Simulation summary

| crystal | space group | theory | result |
|---|---|---|---|
| triclinic HfInNiS3 | #2 | DFT-r2SCAN | Ni 3d electron count per atom (filled states) 8.7; barycentre of the filled part of the Ni 3d band referenced to the Fermi energy -1.98 eV; In 5s electron count per atom (filled states) 1.8; barycentre of the filled part of the In 5s band referenced to the Fermi energy -3.38 eV; In 5p electron count per atom (filled states) 1.0; Hf 5d electron count per atom (filled states) 2.8 |
| orthorhombic AlCuPtPd | #47 | DFT-r2SCAN | Al 3p electron count per atom (filled states) 2.1; barycentre of the filled part of the Al 3p band referenced to the Fermi energy -4.75 eV |